DFT results

We ran a learned potential, on a structure that it relaxed and DFT didn't on Y<sub>2</sub>CTe (space group P6<sub>3</sub>/mmc, no. 194) (partner: Mg(0001), face: (0 0 1)) and found that its adhesion work with the magnesium (0001) surface predicted by a machine-learned interatomic potential on its own optimized geometry, without DFT optimization is 0.81 J/m².
When SrTaN2 (space group R-3m) (partner: Mg(0001)) is calculated with a learned potential, on a structure that it relaxed and DFT didn't, the adhesion work with the magnesium (0001) surface predicted by a machine-learned interatomic potential on its own optimized geometry, without DFT optimization is 0.91 J/m², the ratio of work of adhesion to work of cohesion for the interface with Mg(0001) (relaxed and evaluated with a machine-learning interatomic potential, without DFT relaxation) is 0.70 and the MLIP interfacial energy with Mg(0001) (MLIP-relaxed geometry, no DFT relaxation) is 0.70 J/m².